Calculations on PdNiGe2 in Pmn21 with PBEsol (remark: without LO-TO splitting) yield a highest zone-center phonon frequency of 269 cm⁻¹.
Calculations on rock-salt SnP in Fm-3m (-4.5% uniaxial strain along [001]) with PBE+D3(BJ) (remark: without LO-TO splitting) yield a highest zone-center phonon frequency of 262 cm⁻¹.
Calculations on Hg7SSe6 in Imm2 with Stillinger-Weber (force field) (remark: without LO-TO splitting) yield a highest zone-center phonon frequency of 333 cm⁻¹.
Calculations on InBNP in P3m1 (at 12 GPa) with PBE+D3 (remark: without LO-TO splitting) yield a highest zone-center phonon frequency of 981 cm⁻¹.
With PBE, we obtain for L12 Ni3Ge (remark: without LO-TO splitting) a highest zone-center phonon frequency of 279 cm⁻¹.
Calculations on zincblende TaC with PBEsol (remark: without LO-TO splitting) yield a highest zone-center phonon frequency of 635 cm⁻¹.
Calculations on ScIn2AlN4 in P3m1 (on the lattice of ScIn2GaN4) with PBEsol (remark: without LO-TO splitting) yield a highest zone-center phonon frequency of 705 cm⁻¹.
With PBEsol, we obtain for BaSrNI in R3m (remark: without LO-TO splitting) a highest zone-center phonon frequency of 346 cm⁻¹.
With SevenNet-0 (machine-learned potential), we obtain for Ca2MoFeSi2 in P-4m2 (remark: without LO-TO splitting) a highest zone-center phonon frequency of 366 cm⁻¹.
With MACE-MPA-0 (machine-learned potential), we obtain for SrCaSn2O6 in Fm-3m (remark: without LO-TO splitting) a highest zone-center phonon frequency of 799 cm⁻¹.
With r²SCAN, we obtain for ordered GaP0.5As0.5 in Pm (remark: without LO-TO splitting) a highest zone-center phonon frequency of 368 cm⁻¹.
Calculations on SnGeSi2O8 in Immm with PBEsol (remark: without LO-TO splitting) yield a highest zone-center phonon frequency of 878 cm⁻¹.